Relaxed structures from a DFT study of these cases:
- the reaction Al(OH)2* + F* + H2O(g) → Al(OH)3* + HF(g) at a top Al atom (originally bonded to 5 F) on α-AlF3(01-12) at its fivefold site
- the reaction Al(OH)3* → Al vacancy + Al(OH)3(g) at a top Al atom (originally bonded to 5 F) on α-AlF3(01-12) at its fivefold site
- the reaction Al* + 3 F* → Al vacancy + AlF3(g) at a top Al atom (originally bonded to 5 F) on α-AlF3(01-12) at its fivefold site
- the reaction Al* + 3 F* + 3 H2O(g) → Al vacancy + Al(OH)3(g) + 3 HF(g) at a top Al atom (originally bonded to 5 F) on α-AlF3(01-12) at its fivefold site
- the vacancy left by removing a top Al atom (originally bonded to 5 F) and 3 F on α-AlF3(01-12) at its fivefold site
- the etch reaction AlF3(s) + 3 H2O(g) → Al(OH)3(g) + 3 HF(g) of bulk AlF3 (R-3c)
- a top Al atom (originally bonded to 5 F) carrying 2 OH (the surface has 2 F fewer) on α-AlF3(01-12) at its fivefold site
- a top Al atom (originally bonded to 5 F) carrying 3 OH (the surface has 3 F fewer) on α-AlF3(01-12) at its fivefold site

They can include metastable forms and reference structures, such as a clean host or a free molecule. Learned potentials proposed many of the starting structures, and made any amorphous part.

A slab (Al48F141H3O3), relaxed in r2SCAN+rVV10 with the first 56 atoms held:
195
Lattice="13.872 0 0 0.5614 13.8607 0 0 0 30" pbc="T T F"
F 6.68 0.451 6
F 13.616 0.451 6.001
F 3.353 3.916 6
F 10.285 3.914 6.001
F 6.958 7.379 6.001
F 13.898 7.383 6
F 3.633 10.847 6
F 10.57 10.849 6
F 1.965 0.369 7.363
F 8.901 0.369 7.363
F 3.991 1.794 7.396
F 10.927 1.794 7.397
F 5.574 3.834 7.363
F 12.509 3.834 7.362
F 0.663 5.26 7.395
F 7.6 5.259 7.396
F 2.246 7.3 7.363
F 9.181 7.299 7.362
F 4.272 8.725 7.396
F 11.207 8.725 7.395
F 5.854 10.765 7.363
F 12.791 10.765 7.363
F 0.944 12.19 7.396
F 7.88 12.19 7.396
Al 0.153 0.141 7.579
Al 7.089 0.141 7.579
Al 3.762 3.606 7.579
Al 10.697 3.606 7.58
Al 0.434 7.072 7.579
Al 7.37 7.071 7.579
Al 4.042 10.536 7.579
Al 10.978 10.537 7.579
Al 3.605 0.18 7.966
Al 10.541 0.18 7.967
Al 0.277 3.646 7.966
Al 7.214 3.645 7.967
Al 3.886 7.111 7.966
Al 10.822 7.111 7.965
Al 0.559 10.576 7.966
Al 7.494 10.576 7.966
F 6.93 1.913 8.076
F 13.866 1.913 8.076
F 2.002 3.298 8.083
F 8.938 3.297 8.086
F 3.603 5.378 8.076
F 10.539 5.378 8.075
F 5.611 6.763 8.085
F 12.546 6.763 8.082
F 7.211 8.843 8.075
F 14.147 8.843 8.077
F 2.283 10.227 8.084
F 9.219 10.228 8.083
F 3.883 12.308 8.076
F 10.819 12.308 8.077
F 5.891 13.693 8.084
F 12.827 13.693 8.084
F 4.137 3.337 9.425
F 11.074 3.346 9.432
F 0.811 6.807 9.425
F 7.75 6.802 9.422
F 4.419 10.266 9.423
F 11.356 10.265 9.422
F 1.094 13.738 9.426
F 8.033 13.732 9.418
F 3.287 0.604 9.613
F 10.221 0.615 9.606
F 6.914 4.063 9.622
F 13.853 4.059 9.624
F 3.569 7.534 9.614
F 10.51 7.537 9.614
F 7.183 10.996 9.616
F 14.12 10.997 9.618
F 11.49 12.411 10.849
F 5.458 0.59 10.855
F 12.397 0.601 10.868
F 0.672 2.015 10.905
F 7.615 2.014 10.89
F 2.133 4.055 10.916
F 9.072 4.067 10.894
F 4.278 5.477 10.873
F 11.215 5.485 10.885
F 5.737 7.523 10.865
F 12.676 7.532 10.879
F 0.948 8.947 10.895
F 7.882 8.943 10.886
F 2.409 10.99 10.886
F 9.345 10.99 10.882
F 4.554 12.405 10.873
Al 0.274 0.278 11.146
Al 7.208 0.275 11.13
Al 3.892 3.736 11.143
Al 0.554 7.205 11.144
Al 7.488 7.202 11.137
Al 4.162 10.667 11.14
Al 11.098 10.675 11.138
Al 10.82 3.745 11.16
Al 3.746 0.274 11.342
Al 10.679 0.28 11.323
Al 4.026 7.205 11.347
Al 10.961 7.212 11.349
Al 0.415 3.744 11.379
Al 7.366 3.741 11.371
Al 0.696 10.677 11.357
Al 7.633 10.671 11.354
F 3.506 2.036 11.616
F 10.428 2.037 11.608
F 5.613 3.412 11.613
F 12.534 3.421 11.621
F 7.105 5.505 11.621
F 14.039 5.509 11.621
F 2.272 6.884 11.61
F 9.206 6.889 11.61
F 3.778 8.969 11.613
F 10.712 8.978 11.615
F 5.88 10.349 11.613
F 12.813 10.358 11.616
F 7.384 12.436 11.613
F 14.318 12.441 11.617
F 2.553 13.813 11.611
F 9.487 13.81 11.599
F 6.875 0.742 12.858
F 13.835 0.734 12.891
F 3.621 4.206 12.874
F 10.529 4.224 12.895
F 7.157 7.657 12.871
F 14.12 7.665 12.884
F 3.859 11.129 12.877
F 10.797 11.164 12.874
F 11.656 13.813 13.023
F 0.754 3.471 13.112
F 7.773 3.486 13.096
F 4.421 6.935 13.062
F 11.362 6.946 13.065
F 1.076 10.417 13.083
F 8.023 10.392 13.074
F 4.71 13.845 13.051
F 11.289 2.13 14.212
F 9.05 0.63 14.303
F 9.312 7.669 14.327
F 2.136 0.621 14.372
F 4.33 2.12 14.376
F 5.782 4.088 14.439
F 2.413 7.58 14.403
F 4.556 9.069 14.417
F 11.498 9.11 14.376
F 6.013 11.029 14.426
F 8.171 12.528 14.394
Al 0.39 0.416 14.538
Al 7.305 0.395 14.493
Al 4.045 3.861 14.517
F 0.97 5.619 14.456
F 7.925 5.619 14.509
Al 0.672 7.346 14.53
Al 7.592 7.357 14.515
Al 4.269 10.804 14.527
Al 11.204 10.849 14.526
F 12.946 11.063 14.454
F 1.218 12.542 14.451
Al 10.919 3.88 14.561
Al 10.836 0.447 14.797
O 12.672 4.178 14.822
Al 3.894 0.389 14.886
Al 4.168 7.314 14.907
Al 11.064 7.372 14.876
Al 0.842 10.791 14.933
Al 7.777 10.79 14.916
F 2.419 3.499 15.041
Al 0.617 3.828 14.992
Al 7.556 3.832 14.973
F 5.686 0.047 15.077
F 12.611 0.118 15.106
F 3.878 5.511 15.114
F 5.969 7.017 15.088
F 12.9 7.044 15.114
F 0.535 8.993 15.134
F 7.45 8.997 15.149
F 2.641 10.481 15.099
F 9.585 10.509 15.104
F 4.134 12.451 15.124
F 11.072 12.515 15.131
F 0.314 2.026 15.214
F 7.176 2.009 15.162
O 10.663 5.597 15.22
O 9.345 3.395 15.288
H 12.65 4.954 15.403
H 9.431 2.606 15.857
H 10.145 5.593 16.034
F 10.424 1.052 16.322
F 10.741 7.86 16.449
F 3.591 0.826 16.461
F 7.164 4.24 16.546
F 3.871 7.725 16.489
F 0.563 11.196 16.52
F 7.503 11.234 16.494
F 0.594 4.306 16.6

A slab (Al48F141H3O3), relaxed in r2SCAN+rVV10 with the first 56 atoms held:
195
Lattice="13.872 0 0 0.5614 13.8607 0 0 0 30" pbc="T T F"
F 6.68 0.451 6
F 13.616 0.451 6.001
F 3.353 3.916 6
F 10.285 3.914 6.001
F 6.958 7.379 6.001
F 13.898 7.383 6
F 3.633 10.847 6
F 10.57 10.849 6
F 1.965 0.369 7.363
F 8.901 0.369 7.363
F 3.991 1.794 7.396
F 10.927 1.794 7.397
F 5.574 3.834 7.363
F 12.509 3.834 7.362
F 0.663 5.26 7.395
F 7.6 5.259 7.396
F 2.246 7.3 7.363
F 9.181 7.299 7.362
F 4.272 8.725 7.396
F 11.207 8.725 7.395
F 5.854 10.765 7.363
F 12.791 10.765 7.363
F 0.944 12.19 7.396
F 7.88 12.19 7.396
Al 0.153 0.141 7.579
Al 7.089 0.141 7.579
Al 3.762 3.606 7.579
Al 10.697 3.606 7.58
Al 0.434 7.072 7.579
Al 7.37 7.071 7.579
Al 4.042 10.536 7.579
Al 10.978 10.537 7.579
Al 3.605 0.18 7.966
Al 10.541 0.18 7.967
Al 0.277 3.646 7.966
Al 7.214 3.645 7.967
Al 3.886 7.111 7.966
Al 10.822 7.111 7.965
Al 0.559 10.576 7.966
Al 7.494 10.576 7.966
F 6.93 1.913 8.076
F 13.866 1.913 8.076
F 2.002 3.298 8.083
F 8.938 3.297 8.086
F 3.603 5.378 8.076
F 10.539 5.378 8.075
F 5.611 6.763 8.085
F 12.546 6.763 8.082
F 7.211 8.843 8.075
F 14.147 8.843 8.077
F 2.283 10.227 8.084
F 9.219 10.228 8.083
F 3.883 12.308 8.076
F 10.819 12.308 8.077
F 5.891 13.693 8.084
F 12.827 13.693 8.084
F 4.143 3.339 9.424
F 11.077 3.345 9.433
F 0.814 6.806 9.423
F 7.751 6.803 9.423
F 4.42 10.271 9.424
F 11.356 10.262 9.422
F 1.093 13.737 9.425
F 8.028 13.732 9.419
F 3.282 0.601 9.615
F 10.221 0.613 9.608
F 6.906 4.061 9.621
F 13.835 4.066 9.617
F 3.578 7.534 9.616
F 10.517 7.535 9.617
F 7.185 10.994 9.617
F 14.12 11.004 9.615
F 11.488 12.405 10.845
F 5.45 0.592 10.863
F 12.393 0.601 10.87
F 0.663 2.017 10.892
F 7.607 2.011 10.888
F 2.137 4.066 10.872
F 9.064 4.06 10.877
F 4.284 5.481 10.882
F 11.228 5.484 10.875
F 5.745 7.527 10.878
F 12.683 7.536 10.881
F 7.887 8.94 10.888
F 0.955 8.952 10.879
F 2.411 10.999 10.882
F 9.347 10.987 10.882
F 4.55 12.413 10.883
Al 0.269 0.278 11.141
Al 7.202 0.273 11.132
Al 3.89 3.742 11.143
Al 0.561 7.213 11.141
Al 7.497 7.199 11.141
Al 4.163 10.672 11.141
Al 11.1 10.669 11.139
Al 10.811 3.753 11.157
Al 10.672 0.269 11.328
Al 0.425 3.754 11.348
Al 3.739 0.282 11.35
Al 7.359 3.739 11.369
Al 4.032 7.21 11.351
Al 10.971 7.208 11.357
Al 0.698 10.679 11.352
Al 7.635 10.669 11.355
F 3.494 2.044 11.611
F 10.437 2.037 11.608
F 5.605 3.414 11.616
F 12.537 3.415 11.63
F 7.107 5.503 11.619
F 14.042 5.513 11.613
F 2.278 6.886 11.609
F 9.217 6.88 11.609
F 3.777 8.973 11.613
F 10.716 8.973 11.62
F 5.881 10.35 11.611
F 12.818 10.356 11.611
F 7.383 12.434 11.612
F 14.316 12.444 11.616
F 2.542 13.825 11.622
F 9.483 13.809 11.599
F 6.871 0.735 12.86
F 13.812 0.747 12.897
F 3.592 4.204 12.88
F 10.49 4.259 12.878
F 7.19 7.649 12.879
F 14.139 7.685 12.877
F 3.862 11.135 12.878
F 10.801 11.153 12.875
F 11.666 13.794 13.021
F 4.12 0.009 13.068
F 0.841 3.477 13.056
F 7.759 3.476 13.09
F 4.424 6.94 13.067
F 11.376 6.935 13.072
F 1.086 10.411 13.07
F 8.026 10.394 13.073
H 12.082 2.091 13.642
F 9.046 0.613 14.296
O 11.344 2.136 14.258
F 12.709 4.19 14.319
F 2.117 0.637 14.444
F 4.264 2.136 14.417
F 5.754 4.073 14.436
F 0.978 5.638 14.418
F 2.426 7.589 14.422
F 9.347 7.603 14.379
F 4.566 9.075 14.411
F 11.497 9.099 14.401
F 6.017 11.029 14.425
F 12.952 11.056 14.438
F 1.23 12.544 14.394
F 8.161 12.522 14.411
Al 7.307 0.392 14.496
Al 4.009 3.879 14.532
Al 10.926 3.895 14.539
F 7.926 5.596 14.497
Al 7.619 7.337 14.524
Al 0.684 7.373 14.527
Al 4.276 10.809 14.527
Al 11.209 10.838 14.528
Al 0.38 0.412 14.551
Al 10.826 0.447 14.83
Al 3.889 0.393 14.918
Al 0.557 3.9 14.89
Al 4.188 7.328 14.913
Al 11.123 7.334 14.908
Al 0.849 10.809 14.916
Al 7.78 10.781 14.92
Al 7.547 3.827 14.971
F 5.68 0.059 15.073
F 12.628 0.073 15.147
F 0.24 2.081 15.098
F 2.364 3.575 15.094
F 3.881 5.53 15.126
F 5.986 7.015 15.086
F 12.937 7.077 15.112
F 0.557 9.019 15.136
F 7.476 8.984 15.137
F 2.648 10.489 15.093
F 9.587 10.507 15.105
F 4.137 12.455 15.128
F 11.078 12.503 15.133
F 7.176 2.005 15.16
O 9.341 3.41 15.276
O 10.8 5.544 15.272
H 9.43 2.627 15.851
H 10.367 5.541 16.135
F 10.365 1.009 16.356
F 3.613 0.806 16.503
F 7.136 4.233 16.539
F 0.237 4.282 16.476
F 3.905 7.747 16.495
F 10.787 7.818 16.48
F 0.574 11.25 16.495
F 7.492 11.202 16.501

A slab (Al48F141H3O3), relaxed in r2SCAN+rVV10 with the first 56 atoms held:
195
Lattice="13.872 0 0 0.5614 13.8607 0 0 0 30" pbc="T T F"
F 6.68 0.451 6
F 13.616 0.451 6.001
F 3.353 3.916 6
F 10.285 3.914 6.001
F 6.958 7.379 6.001
F 13.898 7.383 6
F 3.633 10.847 6
F 10.57 10.849 6
F 1.965 0.369 7.363
F 8.901 0.369 7.363
F 3.991 1.794 7.396
F 10.927 1.794 7.397
F 5.574 3.834 7.363
F 12.509 3.834 7.362
F 0.663 5.26 7.395
F 7.6 5.259 7.396
F 2.246 7.3 7.363
F 9.181 7.299 7.362
F 4.272 8.725 7.396
F 11.207 8.725 7.395
F 5.854 10.765 7.363
F 12.791 10.765 7.363
F 0.944 12.19 7.396
F 7.88 12.19 7.396
Al 0.153 0.141 7.579
Al 7.089 0.141 7.579
Al 3.762 3.606 7.579
Al 10.697 3.606 7.58
Al 0.434 7.072 7.579
Al 7.37 7.071 7.579
Al 4.042 10.536 7.579
Al 10.978 10.537 7.579
Al 3.605 0.18 7.966
Al 10.541 0.18 7.967
Al 0.277 3.646 7.966
Al 7.214 3.645 7.967
Al 3.886 7.111 7.966
Al 10.822 7.111 7.965
Al 0.559 10.576 7.966
Al 7.494 10.576 7.966
F 6.93 1.913 8.076
F 13.866 1.913 8.076
F 2.002 3.298 8.083
F 8.938 3.297 8.086
F 3.603 5.378 8.076
F 10.539 5.378 8.075
F 5.611 6.763 8.085
F 12.546 6.763 8.082
F 7.211 8.843 8.075
F 14.147 8.843 8.077
F 2.283 10.227 8.084
F 9.219 10.228 8.083
F 3.883 12.308 8.076
F 10.819 12.308 8.077
F 5.891 13.693 8.084
F 12.827 13.693 8.084
F 4.155 3.339 9.42
F 11.077 3.348 9.439
F 0.812 6.809 9.425
F 7.75 6.804 9.424
F 4.418 10.271 9.423
F 11.353 10.264 9.424
F 1.091 13.734 9.423
F 8.029 13.734 9.419
F 3.282 0.605 9.612
F 10.22 0.612 9.609
F 6.904 4.06 9.622
F 13.833 4.072 9.613
F 3.576 7.534 9.615
F 10.52 7.524 9.621
F 7.184 10.994 9.617
F 14.118 10.999 9.617
F 2.156 4.076 10.835
F 5.45 0.595 10.857
F 12.39 0.601 10.866
F 0.671 2.018 10.862
F 7.606 2.014 10.893
F 9.058 4.063 10.877
F 4.294 5.483 10.883
F 11.218 5.475 10.904
F 5.743 7.533 10.875
F 12.678 7.524 10.891
F 7.885 8.943 10.89
F 0.948 8.951 10.891
F 2.406 10.997 10.882
F 9.344 10.988 10.884
F 4.549 12.413 10.878
F 11.485 12.408 10.856
Al 0.268 0.281 11.139
Al 7.2 0.276 11.133
Al 3.899 3.744 11.139
Al 0.56 7.21 11.146
Al 7.492 7.202 11.141
Al 4.159 10.674 11.14
Al 11.096 10.671 11.141
Al 10.798 3.746 11.162
Al 3.738 0.283 11.345
Al 10.674 0.274 11.331
Al 0.465 3.75 11.325
Al 7.355 3.741 11.373
Al 4.031 7.212 11.351
Al 10.965 7.207 11.366
Al 0.693 10.682 11.356
Al 7.631 10.672 11.356
F 3.493 2.048 11.605
F 10.437 2.038 11.61
F 5.605 3.413 11.621
F 12.551 3.426 11.629
F 7.103 5.505 11.619
F 14.056 5.504 11.609
F 2.278 6.886 11.608
F 9.21 6.883 11.611
F 3.774 8.975 11.611
F 10.714 8.972 11.62
F 5.877 10.353 11.611
F 12.812 10.358 11.614
F 7.38 12.436 11.611
F 14.312 12.447 11.615
F 2.544 13.823 11.611
F 9.481 13.815 11.601
F 6.861 0.737 12.861
F 13.82 0.762 12.878
F 3.578 4.207 12.873
F 10.459 4.206 12.899
F 7.18 7.651 12.879
F 14.132 7.669 12.883
F 3.856 11.137 12.875
F 10.793 11.155 12.877
F 0.873 3.468 13.029
F 11.64 13.818 13.035
F 4.128 0.01 13.058
F 7.749 3.481 13.096
F 4.422 6.945 13.066
F 11.357 6.926 13.083
F 1.073 10.425 13.078
F 8.015 10.398 13.076
H 12.742 3.673 13.417
F 9.019 0.611 14.318
F 11.185 2.114 14.27
O 12.679 4.078 14.291
F 2.107 0.623 14.388
F 4.237 2.143 14.413
F 5.73 4.076 14.425
F 2.415 7.598 14.412
F 9.331 7.604 14.387
F 4.551 9.08 14.411
F 11.482 9.095 14.387
F 6.004 11.031 14.432
F 8.134 12.527 14.415
F 1.183 12.561 14.424
Al 0.36 0.439 14.533
Al 7.276 0.395 14.502
Al 3.98 3.886 14.531
F 0.979 5.639 14.462
F 7.906 5.6 14.503
Al 7.603 7.343 14.527
Al 0.673 7.369 14.538
Al 4.261 10.814 14.526
Al 11.195 10.829 14.53
F 12.935 11.052 14.452
Al 10.892 3.909 14.583
Al 10.795 0.427 14.829
Al 3.858 0.399 14.905
Al 4.172 7.334 14.911
Al 11.11 7.338 14.918
Al 0.833 10.813 14.929
Al 7.765 10.784 14.924
Al 7.512 3.837 14.977
Al 0.524 3.905 14.959
F 5.652 0.07 15.083
F 12.588 0.139 15.113
F 2.345 3.591 15.116
F 3.867 5.538 15.121
F 5.971 7.022 15.089
F 12.921 7.08 15.117
F 0.546 9.019 15.138
F 7.46 8.989 15.14
F 2.633 10.501 15.094
F 9.572 10.507 15.105
F 4.122 12.459 15.12
F 11.063 12.495 15.136
F 7.153 2.013 15.161
F 0.29 2.066 15.166
O 9.306 3.428 15.314
O 10.77 5.559 15.309
H 9.386 2.635 15.874
H 10.314 5.572 16.16
F 10.377 0.998 16.364
F 3.557 0.808 16.487
F 7.085 4.243 16.541
F 0.213 4.309 16.539
F 3.886 7.753 16.493
F 10.773 7.85 16.481
F 0.561 11.235 16.513
F 7.483 11.206 16.506

A slab (Al48F141H3O3), relaxed in r2SCAN+rVV10 with the first 56 atoms held:
195
Lattice="13.872 0 0 0.5614 13.8607 0 0 0 30" pbc="T T F"
F 6.68 0.451 6
F 13.616 0.451 6.001
F 3.353 3.916 6
F 10.285 3.914 6.001
F 6.958 7.379 6.001
F 13.898 7.383 6
F 3.633 10.847 6
F 10.57 10.849 6
F 1.965 0.369 7.363
F 8.901 0.369 7.363
F 3.991 1.794 7.396
F 10.927 1.794 7.397
F 5.574 3.834 7.363
F 12.509 3.834 7.362
F 0.663 5.26 7.395
F 7.6 5.259 7.396
F 2.246 7.3 7.363
F 9.181 7.299 7.362
F 4.272 8.725 7.396
F 11.207 8.725 7.395
F 5.854 10.765 7.363
F 12.791 10.765 7.363
F 0.944 12.19 7.396
F 7.88 12.19 7.396
Al 0.153 0.141 7.579
Al 7.089 0.141 7.579
Al 3.762 3.606 7.579
Al 10.697 3.606 7.58
Al 0.434 7.072 7.579
Al 7.37 7.071 7.579
Al 4.042 10.536 7.579
Al 10.978 10.537 7.579
Al 3.605 0.18 7.966
Al 10.541 0.18 7.967
Al 0.277 3.646 7.966
Al 7.214 3.645 7.967
Al 3.886 7.111 7.966
Al 10.822 7.111 7.965
Al 0.559 10.576 7.966
Al 7.494 10.576 7.966
F 6.93 1.913 8.076
F 13.866 1.913 8.076
F 2.002 3.298 8.083
F 8.938 3.297 8.086
F 3.603 5.378 8.076
F 10.539 5.378 8.075
F 5.611 6.763 8.085
F 12.546 6.763 8.082
F 7.211 8.843 8.075
F 14.147 8.843 8.077
F 2.283 10.227 8.084
F 9.219 10.228 8.083
F 3.883 12.308 8.076
F 10.819 12.308 8.077
F 5.891 13.693 8.084
F 12.827 13.693 8.084
F 4.145 3.342 9.433
F 11.046 3.362 9.447
F 0.811 6.811 9.427
F 7.745 6.809 9.425
F 4.42 10.269 9.425
F 11.356 10.267 9.42
F 1.106 13.717 9.41
F 8.03 13.737 9.424
F 3.296 0.604 9.617
F 10.215 0.61 9.605
F 6.911 4.058 9.627
F 13.847 4.087 9.6
F 3.57 7.531 9.616
F 10.517 7.524 9.619
F 7.18 10.999 9.617
F 14.118 10.984 9.62
F 12.403 0.59 10.841
F 0.696 2.003 10.846
F 11.496 12.411 10.845
F 5.462 0.597 10.878
F 7.612 2.02 10.905
F 2.142 4.059 10.869
F 9.06 4.07 10.92
F 4.278 5.478 10.901
F 11.217 5.48 10.935
F 5.731 7.529 10.87
F 12.678 7.528 10.893
F 0.936 8.934 10.923
F 7.877 8.951 10.895
F 2.406 10.982 10.884
F 9.342 11.001 10.875
F 4.556 12.411 10.882
Al 0.28 0.271 11.115
Al 7.217 0.281 11.139
Al 7.484 7.207 11.142
Al 4.162 10.672 11.139
Al 11.093 10.68 11.135
Al 3.888 3.739 11.158
Al 10.811 3.74 11.211
Al 0.55 7.19 11.15
Al 10.686 0.279 11.318
Al 0.418 3.73 11.312
Al 3.75 0.28 11.354
Al 7.358 3.75 11.386
Al 4.023 7.209 11.351
Al 10.957 7.212 11.361
Al 0.691 10.669 11.357
Al 7.633 10.68 11.355
F 12.551 3.353 11.535
F 3.498 2.04 11.625
F 10.421 2.018 11.611
F 5.602 3.421 11.634
F 7.093 5.514 11.624
F 14.057 5.488 11.6
F 2.272 6.884 11.613
F 9.198 6.898 11.614
F 3.777 8.973 11.618
F 10.704 8.988 11.604
F 5.879 10.357 11.619
F 12.807 10.363 11.621
F 7.382 12.443 11.62
F 14.324 12.436 11.609
F 2.555 13.811 11.611
F 9.494 13.802 11.606
F 13.84 0.748 12.847
F 6.903 0.756 12.873
F 3.575 4.2 12.912
F 10.494 4.151 12.938
F 14.119 7.582 12.921
F 7.136 7.666 12.876
F 3.851 11.146 12.875
F 10.788 11.193 12.869
F 0.885 3.461 13.024
F 11.688 13.829 13.021
F 4.144 0.009 13.075
F 7.723 3.502 13.128
F 4.404 6.936 13.075
F 11.36 6.997 13.071
F 1.07 10.381 13.077
F 8.036 10.414 13.079
F 12.734 4.454 13.764
F 11.437 2.147 14.217
F 9.096 0.65 14.326
F 9.292 7.663 14.314
F 1.213 12.518 14.334
F 2.132 0.56 14.43
F 2.362 7.492 14.398
F 4.524 9.071 14.396
F 11.448 9.154 14.372
F 6.015 11.018 14.397
F 8.163 12.559 14.421
Al 0.397 0.384 14.476
Al 7.34 0.43 14.507
F 4.134 2.146 14.454
F 7.892 5.629 14.511
Al 7.577 7.365 14.52
Al 4.274 10.81 14.516
Al 11.194 10.888 14.523
F 12.945 11.057 14.455
Al 3.924 3.885 14.585
Al 11.17 3.946 14.632
F 5.696 4.025 14.584
Al 0.62 7.373 14.593
Al 0.285 3.855 14.733
Al 10.885 0.492 14.787
Al 3.894 0.384 14.929
F 0.803 5.614 14.854
Al 4.145 7.328 14.904
Al 11.046 7.41 14.88
Al 0.848 10.812 14.912
Al 7.772 10.805 14.917
Al 7.64 3.845 14.992
F 5.696 0.132 15.081
F 12.661 0.097 15.115
F 0.327 2.045 15.053
F 5.945 7.045 15.106
F 2.648 10.511 15.095
F 9.577 10.567 15.126
F 4.179 12.445 15.147
F 11.102 12.551 15.13
F 7.257 2.029 15.202
F 2.208 3.661 15.157
F 3.836 5.541 15.163
O 10.782 5.638 15.199
F 12.859 7.206 15.164
F 0.588 9.028 15.174
F 7.453 9.01 15.151
O 9.474 3.447 15.266
H 9.539 2.694 15.877
O 12.705 3.811 15.92
H 10.373 5.587 16.072
F 10.545 1.081 16.336
F 10.664 7.902 16.445
F 3.595 0.775 16.521
F 3.809 7.779 16.472
F 7.455 11.241 16.491
F 0.592 11.289 16.486
F 7.289 4.24 16.579
H 12.688 3.215 16.674
